Computed values

| Formula | System | Theory | Remark | Result |
|---|---|---|---|---|
| surface reaction N$_2$O_ads → NO_ads + N_ads on Mo(110) with 8.9 × 10¹⁴ cm⁻² of preadsorbed Cl | 1.12 nm² surface supercell | harmonic transition-state theory on optB88-vdW//rev-vdW-DF2 | the same calculation in rev-vdW-DF2 missed its lab check on clean surfaces' barriers; the layer rearranges into a higher form than its reference, and a lower one may exist | log10 of the backward rate constant in s⁻¹ (300 °C, per site at unit coverages) -4.0; log10 of the reaction probability per collision from the gas (300 °C, if the layer doesn't block it) 0.0 |
| aqueous oxidation of the Si-C bond in SiF$_3$-CH$_2$SiH$_3$, a cluster model of SiC or SiCO, by peracetic acid | microsolvated by 3 additional H2O, c(etchant) = 1 mol/L, oxidation in multiple steps | B3LYP-D4/C-PCM | this method missed its lab check | Gibbs energy rise at 25 °C (between the two points that set ωB97M-V's barrier) 105.8 kJ/mol |